Computed values

## MnGe₇SeTe₇ (Cm, #8)
r2SCAN meta-GGA results
net magnetic moment μ: 0.31 Bohr magnetons per atom

## Sr2SnIrO6 (C2/m)
PBEsol+SOC results
net magnetic moment μ: 0.02 Bohr magnetons per atom

## PbFeC2O6 (R-3m)
LDA+U results
net magnetic moment μ: 0.40 Bohr magnetons per atom

## Hf₃RhCo₄Ir₄ (P2/m, #10)
r2SCAN meta-GGA results
net magnetic moment μ: 0.63 Bohr magnetons per atom

## K₄NiP₂ (R-3m, #166), lattice fixed to that of K₄PtP₂
HSE06 hybrid DFT results
net magnetic moment μ: 0.29 Bohr magnetons per atom

## InFeIr2 (Pm-3m)
r2SCAN meta-GGA results
net magnetic moment μ: 1.13 Bohr magnetons per atom

## C₁₀H₁₂Cl₂CuN₄O₂ (P-1, #2)
r²SCAN+D3(BJ) results
net magnetic moment μ: 0.03 Bohr magnetons per atom

## VGaF3 (Pm-3m)
r²SCAN0 results
net magnetic moment μ: 0.00 Bohr magnetons per atom

## VAl2Fe (I4/mmm)
GGA-PBEsol results
net magnetic moment μ: 0.82 Bohr magnetons per atom

## Fe₂RuNi₂Cu (C2, #5), up-up-down spin configuration
LDA (VWN) results
net magnetic moment μ: 0.24 Bohr magnetons per atom

## Co₂Pt (C2/m, #12), UUDD spin arrangement
r2SCAN meta-GGA results
net magnetic moment μ: 0.00 Bohr magnetons per atom

## MnNi5 (Cmmm)
BEEF-vdW results
net magnetic moment μ: 1.02 Bohr magnetons per atom

## PtCo₂Ni₂Al₅ (R3m, #160)
GGA-PBEsol results
remark: doubtful
net magnetic moment μ: 0.07 Bohr magnetons per atom

## Co₃PtCu₃ (Imm2, #44)
GGA-PBEsol results
net magnetic moment μ: 0.71 Bohr magnetons per atom

## Sr₂CrTaO₆ (P4/mbm, #127)
LAK results
remark: not the ground state
net magnetic moment μ: 0.30 Bohr magnetons per atom

## LuCoGaO₄ (Cm, #8)
GGA-PBEsol results
net magnetic moment μ: 0.00 Bohr magnetons per atom

## USn (R-3m, #166)
GGA-PBEsol results
net magnetic moment μ: 1.02 Bohr magnetons per atom

## TaCo (P4/mmm, #123), lattice fixed to that of TaPd
SCAN results
net magnetic moment μ: 0.63 Bohr magnetons per atom

## CsCrTeO6 (P312), at 5 GPa
LAK results
net magnetic moment μ: 0.11 Bohr magnetons per atom

## La₃TiAl₂O₉ (P-3m1, #164), at a pressure of 6 GPa
EV93 results
net magnetic moment μ: 0.07 Bohr magnetons per atom

## Ce2Zn17 (R-3m)
DFT-LDA results
net magnetic moment μ: 0.07 Bohr magnetons per atom

## MnTiF6 (Fm-3m), -1.5% biaxial strain in the (111) plane
DD-r²SCANH results
net magnetic moment μ: 0.62 Bohr magnetons per atom

## VMo₂S₄ (C2/m, #12), under uniaxial strain of +2.4% in the [001] direction, other dimensions fixed
GGA-PBEsol results
net magnetic moment μ: 0.24 Bohr magnetons per atom

## Mn₅Al₂ (R-3m, #166)
GGA-PBEsol results
remark: doubtful
net magnetic moment μ: 0.04 Bohr magnetons per atom

## NiPd₄In (Cmmm, #65), at a pressure of 6 GPa
HISS results
remark: doubtful: it relaxed to a cell whose proportions differ from the given one's by over 8%
net magnetic moment μ: 0.17 Bohr magnetons per atom

## VBiO₃ (Pm-3m, #221)
SCAN results
remark: not the ground state
net magnetic moment μ: 0.36 Bohr magnetons per atom

## manganese(II) selenide (P-3m1, #164)
TPSSh results
net magnetic moment μ: 0.00 Bohr magnetons per atom

## Cu2CoI4 (Fmm2), +1.5% biaxial strain in the (001) plane
GGA-PBEsol results
net magnetic moment μ: 0.00 Bohr magnetons per atom

## MnPd₃Zn₄ (P4/mmm, #123), (001) in-plane biaxial strain of -2%
r2SCAN meta-GGA results
net magnetic moment μ: 0.41 Bohr magnetons per atom

## CrMoB₄ (P6/mmm, #191)
HSE06 hybrid DFT results
net magnetic moment μ: 0.39 Bohr magnetons per atom

## Co₃Ni₂Si₅ (P4/mmm, #123)
LDA+SOC results
net magnetic moment μ: 0.08 Bohr magnetons per atom

## T-phase BFO, under uniaxial strain of +3% in the [100] direction, other dimensions fixed
SCAN results
net magnetic moment μ: 0.00 Bohr magnetons per atom
observed: BiFeO3 (perovskite): saturation moment per atom = 0.01 μB (in a saturating field, 5 K, weak ferromagnetism of canted antiferromagnet, epitaxial film, SQUID magnetometry)